Crystal	Space group	System	Theory	Remark	Formation enthalpy [eV atom⁻¹]
AgV3O6	P2	-	PBE+U	-	-2.11
Pb3HfSn2O9	Cmmm	-	PBEsol	-	-1.81
Hf3SnS8	-	sheet	vdW-DF-C09	-	-1.39
Au3AsSe4	I-42m	-	PBE	-	0.05
In3P2As	P3m1	-	PBE	-	-0.25
Zn5S4Se	R3m	-	LDA	doubtful: it includes the strain energy of another functional's geometry	-0.84
ZnTi4GeC2	P-6m2	-	PBE	-	-0.73
SnGeSi2O8	Pmmm	-	RPBE	-	-1.62
Sn2TiZrS8	P2/m	-	LDA	-	-1.12
Hg2SSe	P3m1	-	PBE	-	-0.16
MgCdSSe	R3m	-	LDA	-	-1.01
TaBiCa2O6	P4/mmm	-	PBEsol	-	-2.23
Fe2Co3Ni3	Fmmm	-	PBEsol	-	-0.04
Mo2W2NbHf	Imm2	-	PET-MAD-S 1.6 (machine-learned potential)	-	-0.06
Zn8S3Se3Te2	P3m1	-	PET-OMat-S (machine-learned potential)	-	-0.65
In2Sb2AlP5	Cm	-	PBEsol	-	0.01
Pd4Au3Ag2Sn3	P-3m1	-	MACE-MPA-0 (machine-learned potential)	-	-0.27
Cu2TlBr3	Cmcm	-	r²SCAN	-	-0.66
CdZn2MgO4	Pm	-	MS2	doubtful: it includes the strain energy of another functional's geometry	-1.57
ZrSi4C5	I-4	-	PET-MAD-S 1.6 (machine-learned potential)	-	-0.20
GeSnO2	P4/nmm	-	r²SCAN	doubtful: it includes the strain energy of another functional's geometry	-1.25
HfTiFe2H2	Amm2	-	PBE	-	-0.20
AlCd	R-3m	-	LDA	-	0.12
VCaSrO4	I4mm	-	BLYP	doubtful: it includes the strain energy of another functional's geometry	-3.03
Al2Cu3Co3	R-3m	-	r²SCAN	doubtful	-0.11
TiZr2HfO8	C222	C222-type order, 50% pairs of dissimilar atoms	r²SCAN	-	-3.68
PtFe2Ru	P4/mmm	-	PBE	doubtful: it includes the strain energy of another functional's geometry	-0.04
BiSe2	Pa-3	-	PBE+D3(BJ)	-	-0.10
TiZrBa2O6	Fm-3m	initialized in the R3m phase	PBEsol	-	-3.31
AuPt	P-6m2	-	PBE	-	0.07
VZr2Hf2N5	R-3m	-	vdW-DF2	-	-1.73
Be4TeO7	F-43m	-	PBE	-	-2.18